crystal & symmetry & system & functional & remark & result \\
\hline
Bi2 Ge1 Se1 Te3 & No. 160 & +2.4% biaxial strain in the (11-20) plane & r²SCAN+rVV10 & - & cell parameter a 4.329 Å; cell length c 42.60 Å; D_calc 6.990 g/cm^3; mean nearest-neighbor separation 2.958 Å; min. Ge–1NN distance 2.824 Å; distance from Ge to its farthest first-shell neighbor 3.309 Å \\
B1 In2 La1 Ni2 & No. 123 & - & DFT-PBEsol & - & bulk modulus K 113 GPa \\
Mo1 N6 W5 & No. 156 & - & DFT-HSE06 & - & E_form 0.0 eV/atom \\
ZnHg6Te7 & R3m & - & DFT-r2SCAN & - & E_form -0.2 eV/atom \\
Ba5SrZn2 & I4/mmm & - & PET-MAD-S 1.6 (machine-learned potential) & - & mean atomic volume 47 Å^3/atom \\
Cs1 Na2 P1 & No. 166 & - & DFT (LDA) & - & mean atomic volume 29 Å^3/atom \\
MoN & P63/mmc & +2.4% biaxial strain in the (11-20) plane & DFT-HSE06 & without LO-TO splitting & highest optical phonon frequency at Γ 601 1/cm \\
Na3Ag2F4Br & Cm & - & DFT-HSE06 & doubtful & directionally averaged hole effective mass (harmonic mean) 2.569 m₀ \\